the cesium beryllium vanadium oxide CsBeVO4 (P-3m1) was studied in r²SCAN+rVV10, where its energy above competing phases equals 17 meV/atom. Within r²SCAN+U, MnPd2O6 (Pm) is found to have an energy above competing phases of 38 meV/atom.